Q: What does r²SCAN give for CoLa4Zn2 [P2_1/m]?
A: The DOS at the Fermi level is 0.83 per eV per atom.